compound	space group	system	functional	remark	surface energy γ [J/m2]
PdSn4 (100) surface	#125	12.9 Å film	DFT-LDA	doubtful: it includes the strain energy of another functional's geometry	0.89
MgNi2Cu3 (0001) surface	#166	12.5 Å film	DFT (PBEsol)	-	1.30
NaCuF3 (100) surface	#62	8.3 Å film	DFT (PBEsol)	-	0.38
orthorhombic BaVS3 (110) surface	-	17.2 Å film	HISS	doubtful: it includes the strain energy of another functional's geometry	0.31
Mn3Fe2Co2 (11-20) surface	#166	6.1 Å film	MACE-MPA-0 (machine-learned potential)	-	2.68
In2PSb (110) surface	#38	3.6 Å film	DFT-LDA	doubtful: it includes the strain energy of another functional's geometry	0.47
NaAcPb2S4 (100) surface	#139	14.8 Å film	BEEF-vdW	doubtful: it includes the strain energy of another functional's geometry	0.39
LaNiCu2 (11-20) surface	#160	6.2 Å film	r2SCAN meta-GGA	-	1.32
Ru4Ir	R-3m	(10-11) surface, 6.9 Å film	PET-MAD-S 1.6 (machine-learned potential)	-	3.03
MgGeN2	I-42d	(110) surface, 8.3 Å film	rev-vdW-DF2	doubtful: it includes the strain energy of another functional's geometry	1.97
Cr3Pd7	C2/m	(100) surface, 13.5 Å film	DFT (PBEsol)	not the ground state	2.03
Fe2Pd8Al	C2/m	(100) surface, 6.6 Å film	PBEsol+SOC	doubtful: it includes the strain energy of another functional's geometry	2.05
Mg2Pd (101) surface	#140	10.5 Å film	r2SCAN meta-GGA	-	1.11
Pd3Se2	R32	(0001) surface, 13.0 Å film	HSE06 hybrid DFT	doubtful: it includes the strain energy of another functional's geometry	1.10
Ru2Rh3Pt4 (100) surface	#12	16.4 Å film	PET-MAD-S 1.6 (machine-learned potential)	-	2.80
AlB2P2As (100) surface	#119	8.6 Å film	PBEsol+D3(BJ)	doubtful: it includes the strain energy of another functional's geometry	1.58